DFT results

When Sc$_2$Zn$_5$Ga in Amm2 is calculated with MACE-MPA-0 (machine-learned potential) (remark: without LO-TO splitting), the top zone-centre optical mode is 202 cm⁻¹.